Computed values

According to harmonic transition-state theory on r²SCAN+rVV10//rev-vdW-DF2, the dissociation of adsorbed C2H4 into adsorbed CH2CH and H on Pt(111) (remark: the same calculation in rev-vdW-DF2 missed its lab check on barriers) has a log10 of the forward rate constant in s⁻¹ at 200 °C of 7.3, a log10 of the forward rate constant in s⁻¹ at 300 °C of 8.3, a log10 of the forward rate constant in s⁻¹ at 400 °C of 8.9, a log10 of the backward rate constant in site⁻¹ s⁻¹ at 300 °C and unit coverages of 6.5 and a common logarithm of the reaction probability per molecule striking the surface from the gas at 300 °C of 0.0.

According to harmonic transition-state theory on RPBE//rev-vdW-DF2, the dissociation of adsorbed NH3 into adsorbed NH2 and H on Mo(111) has a log10 of the forward rate constant in s⁻¹ at 200 °C of 3.6, a log10 of the forward rate constant in s⁻¹ at 300 °C of 5.0, a log10 of the forward rate constant in s⁻¹ at 400 °C of 6.1, a log10 of the backward rate constant in site⁻¹ s⁻¹ at 300 °C and unit coverages of -0.2 and a common logarithm of the reaction probability per molecule striking the surface from the gas at 300 °C of -4.7.

According to harmonic transition-state theory on optB88-vdW//rev-vdW-DF2, the conversion of Ta(NH)I2* + H* to Ta(NH)I* + HI* on the N termination of ε-TaN(10-11) (remark: the same calculation in rev-vdW-DF2 missed its lab check on barriers; no saddle, and the path may rise further) has a lg(k_f/s⁻¹) at 200 °C, site-normalised, unit coverages of -17.5, a lg(k_f/s⁻¹) at 300 °C, site-normalised, unit coverages of -12.2, a lg(k_f/s⁻¹) at 400 °C, site-normalised, unit coverages of -8.5 and a log10 of the backward rate constant in site⁻¹ s⁻¹ at 300 °C and unit coverages of 8.5.

At the harmonic transition-state theory on optB88-vdW//rev-vdW-DF2 level, AlCl* → Al* + Cl* on IrAl(110) (Al/Ir termination) (remark: the same calculation in rev-vdW-DF2 missed its lab check on barriers) shows a log10 of the forward rate constant in s⁻¹ at 200 °C of 0.0, a log10 of the forward rate constant in s⁻¹ at 300 °C of 2.1, a log10 of the forward rate constant in s⁻¹ at 400 °C of 3.6, a log10 of the backward rate constant in site⁻¹ s⁻¹ at 300 °C and unit coverages of 11.7 and a common logarithm of the reaction probability per molecule striking the surface from the gas at 300 °C of 0.0.

According to harmonic transition-state theory on optB88-vdW//rev-vdW-DF2, the elementary step AlH(CH3)2* + TiBr4* → AlH(CH3)2Br* + TiBr3* on the Al-terminated (110) surface of γ-TiAl (remark: the same calculation in rev-vdW-DF2 missed its lab check on barriers; the barrier may be too low, as DFT didn't follow the whole path) has a lg(k_f/s⁻¹) at 200 °C, site-normalised, unit coverages of -0.5, a lg(k_f/s⁻¹) at 300 °C, site-normalised, unit coverages of 1.8 and a lg(k_f/s⁻¹) at 400 °C, site-normalised, unit coverages of 3.4.

According to harmonic transition-state theory on RPBE//rev-vdW-DF2, scission of surface-bound SiH3SiH2SiH2 into surface-bound SiH2SiH2 and SiH3 on the Ni/Si termination of NiSi(111) has a log10 of the forward rate constant in s⁻¹ at 200 °C of 4.5, a log10 of the forward rate constant in s⁻¹ at 300 °C of 5.7, a log10 of the forward rate constant in s⁻¹ at 400 °C of 6.6 and a log10 of the backward rate constant in site⁻¹ s⁻¹ at 300 °C and unit coverages of -3.2.

According to harmonic transition-state theory on RPBE//rev-vdW-DF2, the elementary step CH3C(O)CHCHCHCH* + O* → CH2C(O)CHCHCHCH* + OH* on Rh(111) (remark: the barrier may be too low, as DFT didn't follow the whole path) has a lg(k_f/s⁻¹) at 200 °C, site-normalised, unit coverages of 2.9, a lg(k_f/s⁻¹) at 300 °C, site-normalised, unit coverages of 4.6, a lg(k_f/s⁻¹) at 400 °C, site-normalised, unit coverages of 5.8 and a log10 of the backward rate constant in site⁻¹ s⁻¹ at 300 °C and unit coverages of 5.8.

According to harmonic transition-state theory on RPBE//rev-vdW-DF2, the elementary step cyclo[C(CH2CH3)(O)CHCHCHCH]* → (EtCp)* + O* over Ir(211) has a log10 of the forward rate constant in s⁻¹ at 200 °C of -2.7, a log10 of the forward rate constant in s⁻¹ at 300 °C of 0.1, a log10 of the forward rate constant in s⁻¹ at 400 °C of 2.0 and a log10 of the backward rate constant in site⁻¹ s⁻¹ at 300 °C and unit coverages of -8.3.

According to harmonic transition-state theory on r²SCAN+rVV10//rev-vdW-DF2, the surface reaction WCl6(ads) + SiCl3(ads) → WCl5(ads) + SiCl4(ads) on Si-terminated tetragonal WSi2(112) (remark: the same calculation in rev-vdW-DF2 missed its lab check on barriers; a lower path, on which other bonds change too, may exist; a much lower path may exist; DFT didn't follow the whole path; further bonds break past the saddle) has a lg(k_f/s⁻¹) at 200 °C, site-normalised, unit coverages of -17.9, a lg(k_f/s⁻¹) at 300 °C, site-normalised, unit coverages of -12.7, a lg(k_f/s⁻¹) at 400 °C, site-normalised, unit coverages of -9.0 and a log10 of the backward rate constant in site⁻¹ s⁻¹ at 300 °C and unit coverages of -12.1.

According to harmonic transition-state theory on rev-vdW-DF2, SiH4(a) → SiH3(a) + H(a) on Si-terminated t-MoSi2(112) predosed to a coverage of 14.5 F atoms/nm² (slab cell with a surface area of 1.24 nm²) (remark: this method missed its lab check on clean surfaces' barriers; the surface itself rearranges; the layer has a lower arrangement that the search missed; the barrier may be too high, as the path starts above the reactants' lowest state; the saddle has no imaginary mode on a rigid slab; the layer rearranges into a higher form than its reference, and a lower one may exist; may include a further rebuilding of the surface) has a log10 of the forward rate constant in s⁻¹ at 200 °C of -1.9, a log10 of the forward rate constant in s⁻¹ at 300 °C of 0.3 and a log10 of the forward rate constant in s⁻¹ at 400 °C of 1.8.

According to harmonic transition-state theory on rev-vdW-DF2, the reaction SiCH3* → CH3* + Si* on Si-terminated PtSi(011) (axes b < a < c) (remark: this method missed its lab check on barriers) has a log10 of the forward rate constant in s⁻¹ at 200 °C of -1.9, a log10 of the forward rate constant in s⁻¹ at 300 °C of 0.7, a log10 of the forward rate constant in s⁻¹ at 400 °C of 2.6 and a log10 of the backward rate constant in site⁻¹ s⁻¹ at 300 °C and unit coverages of -2.3.

According to harmonic transition-state theory on RPBE//rev-vdW-DF2, the reaction CH3Cl* → CH3* + Cl* on Si-terminated MnP-type RhSi(011) (axes b < a < c) has a log10 of the forward rate constant in s⁻¹ at 200 °C of 3.6, a log10 of the forward rate constant in s⁻¹ at 300 °C of 5.1, a log10 of the forward rate constant in s⁻¹ at 400 °C of 6.1, a log10 of the backward rate constant in site⁻¹ s⁻¹ at 300 °C and unit coverages of -11.9 and a common logarithm of the reaction probability per molecule striking the surface from the gas at 300 °C of -10.6.